Mg4 Pd1 Zn2 (R3̄m, no. 166), (0001) slab, 21.6 Å film | DFT-LDA (remark: doubtful: it includes the strain energy of another functional's geometry) | surface energy: 0.8 J m-2
MnFe2 (Fmmm), (001) surface, 11.9 Å film | PET-OMat-S (machine-learned potential) | surface energy: 2.5 J m-2
Cd3 Pb1 S4 (Cm, no. 8), (010) slab, 6.3 Å film | PET-OMAD-S (machine-learned potential) | surface energy: 0.3 J m-2
KP (potassium monophosphide) (P2₁2₁2₁, no. 19), (100) slab, 6.0 Å film | MS-PBEl (remark: doubtful: it includes the strain energy of another functional's geometry) | surface energy: 0.2 J m-2
Ga1 Pd2 Sc2 (Immm, no. 71), (100) slab, 8.5 Å film | r2SCAN meta-GGA | surface energy: 1.5 J m-2
Zr2TiO6 (P42/mnm), (100) surface, 7.1 Å film | r²SCAN+D3(BJ)-ATM | surface energy: 1.4 J m-2
Mo5 W4 (I4/mmm, no. 139), (110) slab, 6.7 Å film | EAM (force field) | surface energy: 2.3 J m-2
AuCd-type NbPt, (100) slab, 9.2 Å film | GAM (remark: doubtful: it includes the strain energy of another functional's geometry) | surface energy: 2.3 J m-2
Cr1 V4 (R3̄m, no. 166), (101̄1) slab, 10.3 Å film | HSEsol (remark: doubtful: it includes the strain energy of another functional's geometry) | surface energy: 3.2 J m-2
Cu1 Ga1 La1 (P6̄2m, no. 189), (101̄0) slab, 18.2 Å film | r²SCAN+SOC (remark: doubtful: it includes the strain energy of another functional's geometry) | surface energy: 1.1 J m-2
Cu2 Mo1 Pt3 (P4/mmm, no. 123), (101) slab, 8.0 Å film | r²SCAN+SOC (remark: doubtful: it includes the strain energy of another functional's geometry) | surface energy: 2.2 J m-2
Mo3 Ti4 (Cm, no. 8), (010) slab, 7.9 Å film | EAM (force field) | surface energy: 1.9 J m-2
Cu2 S3 Zr1 (C2/m, no. 12), (001) slab, 12.8 Å film | r2SCAN meta-GGA | surface energy: 0.5 J m-2
cubic Rb₃Bi (Fm3̄m, no. 225), (110) slab, 9.5 Å film | r²SCAN+SOC (remark: doubtful: it includes the strain energy of another functional's geometry) | surface energy: 0.2 J m-2
MgNi2Sb (Fm-3m), (110) surface, 6.5 Å film | MACE-MPA-0 (machine-learned potential) | surface energy: 0.7 J m-2
Hf2 Ir3 Y2 (R3̄m, no. 166), (101̄1) slab, 7.8 Å film | r2SCAN meta-GGA | surface energy: 1.9 J m-2
Li4 O5 U1 (I4/m, no. 87), (110) slab, 18.9 Å film | r2SCAN meta-GGA | surface energy: 0.6 J m-2
AcOBr (actinium oxybromide) (P4/nmm, no. 129), (100) slab, 8.5 Å film | HSE06 hybrid DFT | surface energy: 0.6 J m-2
Au5In (P2/m), (110) surface, 5.7 Å film | HSE06 hybrid DFT (remark: doubtful: it includes the strain energy of another functional's geometry) | surface energy: 0.7 J m-2
Ir1 Sc1 Y1 Zn1 (F4̄3m, no. 216), (110) slab, 9.5 Å film | r2SCAN meta-GGA | surface energy: 1.2 J m-2
S4 Sn1 Y5 (I4/m, no. 87), (001) slab, 11.2 Å film | r²SCAN+D3(BJ)-ATM | surface energy: 0.7 J m-2
Ca1 Fe1 Ni1 Si2 (I4̄m2, no. 119), (100) slab, 11.6 Å film | DFT (PBEsol) | surface energy: 1.9 J m-2
SmOF (samarium oxyfluoride) (Pnma, no. 62), (010) slab, 3.7 Å film | r2SCAN meta-GGA | surface energy: 0.7 J m-2
Au2 La3 Mg3 Pd1 (P6̄2m, no. 189), (101̄0) slab, 13.4 Å film | DFT (PBEsol) | surface energy: 1.1 J m-2
Mg2HgZnTe4 (P3m1), (11-20) surface, 11.2 Å film | PET-MAD-S 1.6 (machine-learned potential) | surface energy: 0.3 J m-2
In1 Pd1 Zr6 (I4/mmm, no. 139), (100) slab, 11.0 Å film | DFT (PBEsol) | surface energy: 1.7 J m-2
SrAgCu (I-4m2), (100) surface, 8.5 Å film | HISS (remark: doubtful: it includes the strain energy of another functional's geometry) | surface energy: 0.7 J m-2
Cu1 S4 Se4 Zr4 (F4̄3m, no. 216), (001) slab, 15.6 Å film | SevenNet-l3i5 (machine-learned potential) | surface energy: 0.4 J m-2
Fe1 Ge2 Mn1 Y1 (I4̄m2, no. 119), (100) slab, 7.8 Å film | DFT (PBEsol) | surface energy: 1.9 J m-2
Al5 Ir6 Zr1 (Cmmm, no. 65), (010) slab, 12.5 Å film | MACE-MPA-0 (machine-learned potential) | surface energy: 1.8 J m-2
C1 Co1 Zr1 (P6̄2m, no. 189), (101̄0) slab, 20.6 Å film | r2SCAN meta-GGA | surface energy: 2.3 J m-2
In2 Ir1 Sr1 (Cmcm, no. 63), (001) slab, 16.1 Å film | r2SCAN meta-GGA | surface energy: 0.9 J m-2